Simulation summary

| Crystal | Case | Theory | Remark | Infrared band strength per cell for out-of-plane polarisation [km/mol] |
|---|---|---|---|---|
| low-cristobalite SiO2(101) (single-silanol coverage: 4.9 nm⁻²) | band of the C-C stretch of CH3 bonded to C (the lower in wavenumber of 2 such; 3 modes per cell) at the reacting site after the step O-H* + Hf(OiPr)4 → O-Hf(OiPr)3* + iPrOH, supercell cross-section 1.6 nm² | r²SCAN+rVV10 | not checked against measurements; the product may have lower forms | 16 |